Calculated properties

Formula, Case, Functional, Remark, Mean q_B(Hf) [e], Mean q_B(O) [e]
P21/c phase of HfO2, "coherent with the (111) plane of the polar phase at -2% biaxial strain, in its own most stable orientation", r²SCAN+rVV10, the monoclinic phase is strongly distorted, 2.73, -1.36